Simulation summary

At the PBEsol level, the (010) surface of BaSI in C2/m (9.5 Å film) shows an ionisation energy of 4.39 eV. According to PBEsol, the (010) surface of Li2TlCl3 in Immm (10.2 Å film) has an ionisation energy of 6.52 eV. At the MGGAC level, the (010) surface of Cd2HgS2Te in Imm2 (12.9 Å film) shows an ionisation energy of 5.55 eV. At the PBEsol level, the (001) surface plane of Sc<sub>2</sub>S<sub>3</sub> (discandium trisulfide) in Fddd (16.4 Å slab) shows an ionisation energy of 5.45 eV. According to SOGGA, the NaBeP(11-20) surface in P6<sub>3</sub>/mmc (7.3 Å slab) has an ionisation energy of 4.66 eV. According to HSE06, the Cu<sub>2</sub>CdSiSSe<sub>3</sub>(010) surface in Cm (4.0 Å slab) has an ionisation energy of 6.14 eV. At the HSE06 level, the Ba<sub>2</sub>CuP<sub>2</sub>O<sub>8</sub>(001) surface in C2/m (6.6 Å slab) (remark: not the ground state) shows an ionisation energy of 6.66 eV. According to PBEsol+SOC, the (110) surface of Ni2P2O7 in C2/m (5.0 Å film) (remark: not the ground state) has an ionisation energy of 6.55 eV. At the HISS+SOC level, the La<sub>2</sub>CrO<sub>6</sub>(001) surface in C2/c (16.0 Å slab) shows an ionisation energy of 6.42 eV. According to rMS-RPBEl, the Rb<sub>2</sub>Hg<sub>2</sub>SnI<sub>4</sub>(101) surface in I4/mmm (12.5 Å slab) has an ionisation energy of 4.42 eV. At the r2SCAN+SOC level, the BaIrP(001) surface in Cmce (3.8 Å slab) shows an ionisation energy of 4.38 eV. According to HISS, the ordered Cd<sub>0.8</sub>Zn<sub>0.2</sub>O(11-20) surface in R3m (3.5 Å slab) has an ionisation energy of 6.45 eV. According to PBEsol, the ordered Ga<sub>0.5</sub>Al<sub>0.5</sub>N(010) surface in Pna2<sub>1</sub> (9.4 Å slab) has an ionisation energy of 5.90 eV. At the r2SCAN level, the CaMg<sub>2</sub>AsSb(11-20) surface in P3m1 (11.2 Å slab) shows an ionisation energy of 4.55 eV. According to r2SCAN, a two-dimensional structure of Ge<sub>3</sub>S<sub>2</sub>I<sub>2</sub> in C2/m (thickness of 2 layers) has an ionisation energy of 5.25 eV. At the HSE06+D3 level, a two-dimensional structure of In<sub>2</sub>S<sub>3</sub> (diindium trisulfide) in Cmc2<sub>1</sub> (thickness of 2 layers) shows an ionisation energy of 7.29 eV.